GaAlN2 [P3m1], neutral Al-on-Ga antisite, 36-atom cell, from the pure elements by GGA-PBEsol (remark: doubtful: it includes the strain energy of another functional's geometry) => formation energy E_f -1.86 eV
Cu6As2P3Br3 [R3, no. 146], neutral point defect V_As (site 1 of 2), 28-atom simulation cell, with respect to the elemental phases by MACE-MPA-0 (machine-learned potential) => formation energy E_f -0.30 eV
ZnSnO3 [R32, no. 155], neutral point defect V_O (site 1 of 2), 40-atom simulation cell, with respect to the elemental phases by GGA-PBEsol => formation energy E_f 3.31 eV
ordered Na0.75Li0.25I [P-43m, no. 215], neutral point defect Cu_i, 32-atom simulation cell, with respect to the elemental phases by GGA-PBE => formation energy E_f 2.85 eV
Li3VO4 [Pmn21, no. 31], neutral point defect v_V, 32-atom simulation cell, with respect to the elemental phases by GGA-PBEsol => formation energy E_f 12.77 eV
InGa4AlP6 [P1, no. 1], neutral point defect V_Ga (site 3 of 4), 24-atom simulation cell, with respect to the elemental phases by GGA-PBEsol (remark: doubtful) => formation energy E_f 4.22 eV
Bi5SbSeTe8, neutral point defect Se_Te (site 2 of 8) in a sheet, 30-atom simulation cell, with respect to the elemental phases by GGA-PBEsol => formation energy E_f -0.13 eV
InGaAl2Se6 [P1], neutral Ga interstitial, 30-atom cell, from the pure elements by r2SCAN meta-GGA (remark: doubtful: it includes the strain energy of another functional's geometry) => formation energy E_f 1.59 eV
ordered Ga0.75Al0.25As [Amm2, no. 38], neutral point defect As_Ga (site 2 of 2), 32-atom simulation cell, with respect to the elemental phases by GGA-PBEsol => formation energy E_f 2.03 eV
InBNSb [R3m, no. 160], neutral point defect Sb_In, 28-atom simulation cell, with respect to the elemental phases by optB88-vdW (remark: doubtful: it includes the strain energy of another functional's geometry) => formation energy E_f 2.28 eV
modderite (CoAs), neutral point defect Co_As, 32-site supercell, μ_As at the As-rich limit by GGA-PBE => formation energy E_f 2.31 eV
matlockite PbFCl, neutral point defect H_i, 24-atom simulation cell, with respect to the elemental phases by GGA-PBE => formation energy E_f 2.77 eV
Fe4CoPdNi2 [Amm2, no. 38], neutral point defect Fe_Pd, 32-atom simulation cell, with respect to the elemental phases by PET-OMat-S (machine-learned potential) => formation energy E_f 0.33 eV
Ni2Si [Fm-3m, no. 225], neutral point defect Si_i, 24-site supercell, μ_Ni at the Ni-rich limit by RPBE (remark: doubtful: it includes the strain energy of another functional's geometry) => formation energy E_f 1.34 eV
ZrSiO [P4/nmm, no. 129], neutral point defect V_O, 24-atom simulation cell, with respect to the elemental phases by optB88-vdW (remark: doubtful: it includes the strain energy of another functional's geometry) => formation energy E_f 5.89 eV
Si2CGe [R3m], neutral Ge-on-C antisite, 28-atom cell, from the pure elements by GGA-PBE => formation energy E_f -1.01 eV